DFT results

Calculations on the (Mg_Hf + Ta_Hf) complex in m-HfO2 (charge -2, spin 1/2, about C1 symmetry, nucleus: Ta with 7 O at 1.98 to 2.25 Å, part of the defect and with the most spin) with r2SCAN on HSE06 geometries (remark: transition-metal guests' couplings missed their lab check; the orbital term is left out, and may be large; the isotropic part lacks core polarization; in a test radical the isotropic part was over 25% off the all-electron value) yield a dipolar hyperfine coupling constant of ¹⁸¹Ta (T in A∥ = a_iso + 2T) of -57.3 MHz.
Calculations on the point defect Ta_Hf in HfZrO4 (space group Pc, No. 7) (polar orthorhombic phase, Hf and Zr in alternate (001) planes, charge 0, spin 1/2, about C1 symmetry, nucleus: Ta with 7 O at 2.03 to 2.27 Å, part of the defect and with the most spin) with HSE06 (remark: transition-metal guests' couplings missed their lab check; the orbital term is left out, and may be large; the isotropic part lacks core polarization; in a test radical the isotropic part was over 25% off the all-electron value) yield a dipolar hyperfine coupling constant of ¹⁸¹Ta (T in A∥ = a_iso + 2T) of -76.0 MHz.